First-principles data

Crystal, Symmetry, Case, Method, Substitution energy [eV]
rhombohedral K2HgGeI6, R3, "I-site Cl (Cl_I) (next to 1 Ge), 1-in-24 replacement", r2SCAN, -0.71